DFT results

| Compound | Case | Functional | Remark | Electron affinity [eV] |
|---|---|---|---|---|
| GeBrI | isolated sheet, 2L, θ = 180°, I atop I | GGA-PBE | doubtful | 4.47 |
| WS2 | isolated sheet | r2SCAN+rVV10 | - | 3.83 |
| BiAsSe2Te | isolated sheet, bilayer, 0° twist, Te atop Bi | HSEsol | doubtful | 5.40 |
| CoCl2 | isolated sheet, parallel bilayer, Cl-on-Cl stacking | GGA-PBEsol | - | 5.70 |
| PtSSe | isolated sheet, 2L, θ = 180°, Se atop Se | GGA-PBE | doubtful | 5.22 |
| MoS2 | sheet, two layers, turned 180°, S over Mo | HSE | - | 4.09 |
| GeBi2SeTe3 | sheet | r2SCAN+rVV10 | doubtful | 4.06 |
| SnS2 | isolated sheet, 2L, θ = 180°, S atop S | r2SCAN+rVV10 | - | 5.33 |